r2SCAN+rVV10 predicts that a Pca2_1 Hf0.5Zr0.5O2 (010) slab in vacuum (4 cation layers) (polar axis c, Hf and Zr in alternate planes, in-plane lattice relaxed, with areas as cut, bare) (remark: the same calculation in HSE06 missed its lab check; the k-mesh can miss a band edge) has an ionisation energy (from the bulk band edge, mean of both faces) of 7.87 eV. r2SCAN+rVV10 predicts that a free-standing (011) film of 3 cation layers cut from monoclinic (P21/c) HfO2 (bare) (remark: not checked against measurements; the k-mesh can miss a band edge) has an ionisation energy (face with the higher vacuum level) of 7.16 eV, an ionisation energy (face with the lower vacuum level) of 6.51 eV, an electron affinity (face with the higher vacuum level) of 3.21 eV, an electron affinity (face with the lower vacuum level) of 2.56 eV and a calculated band gap (counting any surface states) of 3.95 eV. one-shot HSE06 on r2SCAN+rVV10 orbitals and geometries predicts that a free-standing (010) film of 6 cation layers cut from polar orthorhombic (Pca21) ZrO2 (polar axis c, with 1 × (O replaced by 2 Cl) on each face per 27 Å² cell) (remark: not checked against measurements; the k-mesh can miss a band edge) has an ionisation energy (mean of both faces) of 8.50 eV, an electron affinity (mean of both faces) of 4.16 eV and a calculated band gap (counting any surface states) of 4.34 eV.